Ni1 Pt1 Ru2 in Cmmm; AM05; lowest q = 0 optical phonon frequency ν_opt (minus sign if imaginary) 83.41 1/cm
K2 Sn1 Sr1 Te4 in I-42m; r²SCAN; lowest q = 0 optical phonon frequency ν_opt (minus sign if imaginary) 50.06 1/cm
Ni2B in P63/mmc, on the lattice of Pt2B; r²SCAN; lowest q = 0 optical phonon frequency ν_opt (minus sign if imaginary) -62.10 1/cm
marcasite-type ruthenium diantimonide; PET-OMAD-S (machine-learned potential); lowest q = 0 optical phonon frequency ν_opt (minus sign if imaginary) 84.22 1/cm
Ti2NbGe3 in P-6m2; MACE-MPA-0 (machine-learned potential); lowest q = 0 optical phonon frequency ν_opt (minus sign if imaginary) 72.09 1/cm
O5 Se1 Ti6 in P-62m, (10-10) biaxial strain, ε = -1%; r²SCAN; lowest q = 0 optical phonon frequency ν_opt (minus sign if imaginary) 176.8 1/cm
Pb3 S2 Se4 Sn3 in C2, (010) biaxial strain, ε = +0.5%; r²SCAN; lowest q = 0 optical phonon frequency ν_opt (minus sign if imaginary) -45.72 1/cm
Al4 In1 P5 in I-4m2; GGA-PBEsol; lowest q = 0 optical phonon frequency ν_opt (minus sign if imaginary) 68.58 1/cm; mean clamped-ion dielectric constant 8.758; long-wavelength index of refraction (isotropic average) 2.959
O4 Si1 Sn1 in Cmmm, applied [001]–[010] shear of +3%; r²SCAN; lowest q = 0 optical phonon frequency ν_opt (minus sign if imaginary) 149.2 1/cm; Tr(κ_L)/3 at room temperature 27.37 W m-1 K-1; mean κ_lat of the monoisotopic crystal at room temperature 28.41 W m-1 K-1
silver aluminum ditelluride in I-42d, (110) biaxial strain, ε = +1.6%; GGA-PBEsol; lowest q = 0 optical phonon frequency ν_opt (minus sign if imaginary) 33.87 1/cm
Cd5 S1 Se1 Te3 in R3m, [0001] axis strained by +1.6%, remaining dimensions unchanged; Stillinger-Weber (force field); lowest q = 0 optical phonon frequency ν_opt (minus sign if imaginary) 33.10 1/cm
Ca1 Cu1 La1 Ni1 in Amm2, -1.5% uniaxial deformation along [001]; r²SCAN; lowest q = 0 optical phonon frequency ν_opt (minus sign if imaginary) 79.27 1/cm
magnesium metastannate in Pnma; SevenNet-l3i5 (machine-learned potential); lowest q = 0 optical phonon frequency ν_opt (minus sign if imaginary) -144.7 1/cm
mercury selenogallate in P-42m; GGA-PBEsol; lowest q = 0 optical phonon frequency ν_opt (minus sign if imaginary) 43.31 1/cm
F6 Ga1 In1 K1 Na1 in F-43m, applied [001]–[110] shear of +3%; GGA-PBEsol; lowest q = 0 optical phonon frequency ν_opt (minus sign if imaginary) -30.35 1/cm
BaMgAlSn2 in I-4m2, +2.25% shear strain between [001] and [100]; PET-MAD-S 1.6 (machine-learned potential); lowest q = 0 optical phonon frequency ν_opt (minus sign if imaginary) 47.18 1/cm